H interstitial in amorphous In-Ga-Zn-O (In:Ga:Zn = 3:1:2), over 28 sampled electron-trap-capable sites, E$_{C}$ − E$_{F}$ = 0 eV; r2SCAN meta-GGA (remark: a learned potential made the glass); share of sites whose stable charge is +1 100 %